First-principles data

corundum (aluminum(III) oxide), interstitial Ir (Ir_i), charge -2, spin 1/2, about C1 symmetry, nucleus: Al with 6 O at 1.84 to 1.99 Å, 4.37 Å from the atom with the most spin / r2SCAN on HSE06 geometries (remark: a lower, rearranged state exists; the isotropic part lacks core polarization) / isotropic ²⁷Al hyperfine coupling a: 43.9 MHz / axial ²⁷Al hyperfine coupling b (A∥ = a + 2b): 2.71 MHz
wurtzite aluminium nitride (P6_3mc), Hg incorporated on the Al sublattice (Hg_Al), charge +1, spin 1, about Cs symmetry, nucleus: Al with 4 N at 1.87 to 1.89 Å, 1.89 Å from the atom with the most spin, mean of 2 alike / DD-PBE0 on HSE06 geometries (remark: the isotropic part lacks core polarization) / isotropic ²⁷Al hyperfine coupling a: -12.1 MHz / axial ²⁷Al hyperfine coupling b (A∥ = a + 2b): 0.42 MHz